Computed values

formula & space group & system & functional & remark & smallest-magnitude principal value of the ¹⁷⁷Hf hyperfine tensor [MHz] & intermediate-magnitude principal value of the ¹⁷⁷Hf hyperfine tensor [MHz] & hafnium-177 hyperfine interaction tensor eigenvalue farthest from zero [MHz] \\
\hline
monoclinic HfO2 & P21/c & F on O's site next to Nb on Hf's site, charge -1, spin 1/2, on the O site with 3 Hf at a mean 2.08 Å, about C1 symmetry, nucleus: Hf with 6 O at 2.04 to 2.20 Å and 1 F at 2.22 Å, 3.58 Å from the atom with the most spin & DFT-HSE06 & hardly checked against measurements for such a metal; this charge is never the stable one; the isotropic part lacks core polarization & 5.90 & 6.30 & 6.83 \\